Computed values

We ran GGA-PBEsol on the HfFe2Ge(110) surface [Fm-3m, cubic] (8.4 Å thin film) (remark: doubtful) and found that its largest local magnetic moment (spin contribution) is 0.748 μ_B.
When a substitutional zirconium impurity at the titanium site (ZrTi) in Heusler TiCo2Ga (sublattice concentration 1/8) is calculated with GGA-PBEsol, the substitution energy E_sub is 0.5 eV.
We ran LDA on a neutral vacancy on the scandium sublattice (VSc) in ScCoP [Pnma, orthorhombic] (24 atoms per supercell, pure elements as reference) (remark: doubtful: it includes the strain energy of another functional's geometry) and found that its energy of formation is 4.0 eV.
We ran HISS on LaCu2Bi2S2O4 [I4/mmm, tetragonal] and found that its DOS within ~0.4 eV of E_F is 0.256 states/eV per atom.
We ran r²SCAN+D3(BJ)-ATM on an atomically thin sheet of ordered HfS0.25Se1.5Te0.25 [Cm, monoclinic] (2-layer-thick film) and found that its ionization potential (IP) is 5.5 eV.
When the VPt3Zn2(110) surface [P4/mmm, tetragonal] (7.8 Å thin film) is calculated with LDA, the DOS within ~0.2 eV of E_F is 0.766 states/eV per atom.
We ran HSE06 on a neutral vacancy on the carbon sublattice (VC) (site 1 of 2) in HfTa5C6 [C2/m, monoclinic] (36 atoms per supercell, pure elements as reference) (remark: doubtful: it includes the strain energy of another functional's geometry) and found that its energy of formation is 0.7 eV.
We ran HSE06 on the KRhF6(11-20) surface [R-3, rhombohedral] (7.5 Å thin film) and found that its net magnetic moment μ is 0.2 μ_B/atom.
We ran HSEsol on SrRuGa [P4/nmm] and found that its computed bandgap energy is 0.0 eV.
When a substitutional lead impurity at the vanadium site (Pb(V)) in spinel Mg2VO4 (sublattice concentration 1/4) is calculated with r²SCAN, the DOS within ~0.4 eV of E_F is 0.226 states/eV per atom, the spin polarisation of the electronic states near the Fermi level is 49.00 %, the net spin magnetization integrated over the cell is 2.171 μ_B and the largest local magnetic moment (spin contribution) is 0.858 μ_B.
We ran HSE06 on AgGe2As3 [Cc, monoclinic] and found that its formation energy from the elements is 0.0 eV/atom.
When the MnPdS2(11-20) surface [R-3m, rhombohedral] (9.3 Å thin film) is calculated with N12, the WF is 4.7 eV.
When the Nb2CN(100) surface [Imm2, orthorhombic] (7.4 Å thin film) is calculated with GGA-PBEsol, the WF is 4.0 eV.
When the MnNbO4(100) surface [I-4m2, tetragonal] (3.9 Å thin film) is calculated with PET-OMat-S (machine-learned potential), the specific surface energy is 0.3 J/m2.
When a substitutional vanadium impurity at the titanium site (next to 8 Rh and 4 Ti) in Ti3IrRh2 [P4/mmm, tetragonal] (sublattice concentration 1/12) is calculated with HSE06, the DOS within ~0.4 eV of E_F is 0.565 states/eV per atom, the spin polarisation of the electronic states near the Fermi level is 6.58 % and the largest local magnetic moment (spin contribution) is 2.167 μ_B.
When a neutral vacancy on the silver sublattice (VAg) in WPd2Ag [P4/mmm, tetragonal] (32 atoms per supercell, pure elements as reference) is calculated with LDA (remark: doubtful: it includes the strain energy of another functional's geometry), the energy of formation is 1.7 eV.
When the (010) surface of Cu2Ni3Sn2 [Cm] (9.7 Å film) is calculated with HSE06 (remark: doubtful: it includes the strain energy of another functional's geometry), the specific surface energy is 1.1 J/m2.
When the V3Ru(110) surface [Fm-3m, cubic] (8.4 Å thin film) is calculated with GGA-PBEsol, the specific surface energy is 3.1 J/m2.
When a substitutional tellurium impurity at the scandium site (Te(Sc)) in scheelite-type ScVO4 [I4_1/a, tetragonal] (sublattice concentration 1/10) is calculated with r²SCAN+D3(BJ)-ATM, the net spin magnetization integrated over the cell is 1 μ_B and the largest local magnetic moment (spin contribution) is 0.162 μ_B.
When the InCrO3(001) surface [Pnma, orthorhombic] (10.3 Å thin film) is calculated with r²SCAN+rVV10 (remark: not the ground state), the ionization potential (IP) is 5.1 eV.
When P substituting for As in VMn2As [Fm-3m] (1 in 8) is calculated with GGA-PBEsol, the DOS within ~0.4 eV of E_F is 0.526 states/eV per atom.
When Ba2CN2Br2 [C2/m, monoclinic] is calculated with LDA, the conduction-band effective mass is 0.42 mₑ.
We ran optB88-vdW on NbWTi4Si2C8 [Pm, monoclinic] and found that its DOS within ~0.4 eV of E_F is 0.334 states/eV per atom.
When Ba2PdCuP2 [P-6m2, hexagonal] is calculated with GGA-PBEsol, the DOS within ~0.2 eV of E_F is 0.307 states/eV per atom, the Voigt–Reuss–Hill shear modulus is 35.50 GPa, the VRH-averaged elastic modulus E is 91.26 GPa, the c11 is 126.0 GPa, the c12 is 63.66 GPa and the c13 is 37.98 GPa.
We ran HSE06 on the (10-10) surface of PbSnS2 [P-3m1] (4.7 Å film) (remark: doubtful: it includes the strain energy of another functional's geometry) and found that its specific surface energy is 0.1 J/m2.
We ran r²SCAN on a substitutional hafnium impurity at the titanium site (HfTi) (site 2 of 3) in Ti5Ru6Zn [C2/m, monoclinic] (sublattice concentration 1/10) and found that its DOS within ~0.4 eV of E_F is 0.482 states/eV per atom.
We ran HISS on the NaAg2Cl3(110) surface [I4/mmm, tetragonal] (11.0 Å thin film) and found that its CBM depth below vacuum is 3.0 eV.
When Hf2MnCo3 [R-3m, rhombohedral] is calculated with PBEsol+DMFT, the largest screened d-shell local moment in the paramagnetic phase is 2.077 μ_B and the largest instantaneous d-shell moment m_inst is 2.734 μ_B.
When an atomically thin sheet of ordered In0.5Ga0.5S [Cm, monoclinic] (2-layer-thick film) is calculated with HSE03, the computed bandgap energy is 2.5 eV.
When the SrZrPI(11-20) surface [R3m, rhombohedral] (8.1 Å thin film) is calculated with HSE06 (remark: doubtful), the computed direct band gap is 0.311 eV.
When the Mg2ZnS2Se(110) surface [Cmc2_1, orthorhombic] (12.0 Å thin film) is calculated with r²SCAN, the ionization potential (IP) is 6.7 eV.
We ran N12 on the (101) surface of SnGe2 [I41/amd] (8.2 Å film, hydrogen-capped) and found that its ionization potential (IP) is 4.2 eV.